Calculated properties

TlHPO$_3$ (P2$_1$/c), electrons / r2SCAN with spin–orbit coupling / Seebeck coefficient at 600 K (doping 1e+18 per cm³) -672 μV/K / Seebeck coefficient at 600 K (doping 1e+19 per cm³) -474 μV/K / Seebeck coefficient at 600 K (doping 1e+20 per cm³) -279 μV/K / Seebeck coefficient at 600 K (doping 1e+21 per cm³) -107 μV/K